Simulation summary

HfMgN2 (I4_1/amd, no. 141) by r²SCAN -> static k value 43.0
W2CuSmO8 (P-1, no. 2) by r²SCAN -> static k value 14.2
Ca3SeS2 (Immm) by r²SCAN -> static k value 11.1
MnSbS2Br (C2/m, no. 12) by r2SCAN+rVV10 and PBEsol+U -> static k value 30.1